Simulation summary

Calculations on Ga,F-codoped t-ZrO2 (P42/nmc) with 3.12% Ga on the cation sublattice and 1.56% F on the anion sublattice (no applied stress, one SQS realization with cell contents Zr31GaO63F) with DFT-LDA (remark: the same calculation in r2SCAN+rVV10 missed its lab check) yield an energy relative to the polar Pca21 phase of 1.2 meV per formula unit.

Calculations on the tetragonal P42/nmc phase of ZrO2 with 12.5% of its cations replaced by Ce atoms clustered on adjacent sites (Zr28Ce4O64 supercell, zero stress) with r2SCAN meta-GGA (remark: the same calculation in r2SCAN+rVV10 missed its lab check) yield an energy relative to the polar Pca21 phase of 12.6 meV per formula unit.

With r²SCAN+rVV10, we obtain for silicon-doped ZrO2, antipolar orthorhombic phase (Pbca), dopant concentration 6.25% of cation sites (no applied stress, one SQS realization with cell contents Zr30Si2O64) (remark: not checked against measurements) an energy relative to the polar Pca21 phase of 22.6 meV per formula unit.

With r2SCAN meta-GGA, we obtain for P21/c-phase HfO2 doped with silicon (3.12% of cations) and containing uncompensated oxygen vacancies (1.56% of oxygen sites) (no applied stress, one SQS realization with cell contents Hf31SiO63) (remark: not checked against measurements) an energy relative to the polar Pca21 phase of -58.5 meV per formula unit.

Calculations on non-polar orthorhombic (Pbcn) HfO2 with Ca on 3.12% of the cation sites, compensating vacancies on 1.56% of the O sites and uncompensated vacancies on 1.56% of the O sites (no applied stress, one SQS realization with cell contents Hf31CaO62) with r2SCAN meta-GGA (remark: not checked against measurements) yield an energy relative to the polar Pca21 phase of 49.8 meV per formula unit.

Calculations on non-polar orthorhombic (Pbcn) HfO2 with Ce on 12.5% of the cation sites, with the dopants filling adjacent cation planes in turn, normal to the polar phase's b axis (Hf28Ce4O64 supercell, zero stress) with HSE06 on r²SCAN+rVV10 geometries (remark: not checked against measurements) yield an energy relative to the polar Pca21 phase of -3.7 meV per formula unit.

Calculations on orthorhombic antipolar Hf0.5Zr0.5O2 (space group No. 61, Pbca) containing erbium on 18.8% of its cation sites and charge-balancing oxygen vacancies on 4.69% of its O sites (no applied stress, one SQS realization with cell contents Hf13Zr13Er6O61) with HSE06 on r²SCAN+rVV10 geometries (remark: not checked against measurements; the polar phase is strongly distorted; a more distorted form of the stress-free polar phase is lower; the antipolar phase is strongly distorted; a more distorted form of the stress-free antipolar phase is lower) yield an energy relative to the polar Pca21 phase of -20.3 meV per formula unit.

Calculations on tetragonal (P42/nmc) HfO2 with N on 3.12% of the anion sites and compensating vacancies on 1.56% of the O sites (stress-free, Hf32O61N2 cell) with DFT (PBEsol) (remark: the same calculation in r2SCAN+rVV10 missed its lab check; the tetragonal cell is distorted, and is tetragonal only on average) yield an energy relative to the polar Pca21 phase of 54.4 meV per formula unit.

Calculations on monoclinic (P21/c) HfO2 with Si on 6.25% of the cation sites, with the dopants filling adjacent cation planes in turn, normal to the polar phase's c axis (stress-free, Hf30Si2O64 cell) with r2SCAN meta-GGA (remark: not checked against measurements) yield an energy relative to the polar Pca21 phase of -42.2 meV per formula unit.

Calculations on monoclinic ZrO2, space group P21/c, with Ti substituted on 25% of the cation sublattice (no applied stress, one SQS realization with cell contents Zr24Ti8O64) with HSE06 on r²SCAN+rVV10 geometries (remark: not checked against measurements) yield an energy relative to the polar Pca21 phase of -64.4 meV per formula unit.

With DFT-LDA, we obtain for antipolar Pbca Hf0.5Zr0.5O2 co-doped with 6.25% Al and 3.12% Ge on the cation sublattice and charge-compensated by 1.56% vacancies on the O sublattice (no applied stress, one SQS realization with cell contents Zr15Hf14Al2GeO63) (remark: not checked against measurements) an energy relative to the polar Pca21 phase of 9.8 meV per formula unit.

With DFT (PBEsol), we obtain for monoclinic (P21/c) HfO2 with Gd on 6.25% of the cation sites and Nb on 6.25% of the cation sites (stress-free, one quasi-random Hf28Gd2Nb2O64 cell) (remark: not checked against measurements) an energy relative to the polar Pca21 phase of -50.3 meV per formula unit.

With HSE06 on r²SCAN+rVV10 geometries, we obtain for P42/nmc tetragonal ZrO2, Ga on 12.5% of cation sites, compensating O vacancies on 3.12% of O sites (no applied stress, one SQS realization with cell contents Zr28Ga4O62) (remark: the same calculation in r2SCAN+rVV10 missed its lab check; the polar phase is strongly distorted; the tetragonal cell is distorted, and is tetragonal only on average) an energy relative to the polar Pca21 phase of -30.6 meV per formula unit.

Calculations on tetragonal Hf0.5Zr0.5O2:Ge (P42/nmc, Ge at 9.38% of cations) (no applied stress, one SQS realization with cell contents Zr15Hf14Ge3O64) with DFT-LDA (remark: the same calculation in r2SCAN+rVV10 missed its lab check) yield an energy relative to the polar Pca21 phase of -26.8 meV per formula unit.

With DFT-LDA, we obtain for antipolar orthorhombic (Pbca) ZrO2 with Y on 6.25% of the cation sites, compensating vacancies on 1.56% of the O sites and uncompensated vacancies on 1.56% of the O sites (stress-free, one quasi-random Zr30Y2O62 cell) (remark: not checked against measurements) an energy relative to the polar Pca21 phase of -8.3 meV per formula unit.

With DFT-LDA, we obtain for P42/nmc tetragonal HfO2, Pb on 6.25% of cation sites, compensating O vacancies on 3.12% of O sites (no applied stress, one SQS realization with cell contents Hf30Pb2O62) (remark: the same calculation in r2SCAN+rVV10 missed its lab check; the tetragonal cell is distorted, and is tetragonal only on average) an energy relative to the polar Pca21 phase of 12.9 meV per formula unit.